compound & system & theory & remark & Bader effective charge of oxygen in the ground state [e] & final-state partial charge on O from Bader analysis, including the charge of the core hole [e] & difference between the highest and lowest initial-state O 1s shifts of like atoms [eV] \\
\hline
fluorinated monoclinic HfO$_{2}$($\bar{1}$11) surface (18.3 F/nm²) & surface O atom (bonded to 3 Hf; 3.2 Å below the adsorbate-free surface's top heavy atom; one of 2 alike) beside intact adsorbed Sn(NMe2)4, coverage 0.76 per nm² & r2SCAN on r2SCAN+rVV10 geometries & the surface is metastable, as it has a lower form; a bond of the surface opens & -1.26 & -0.76 & 0.11 \\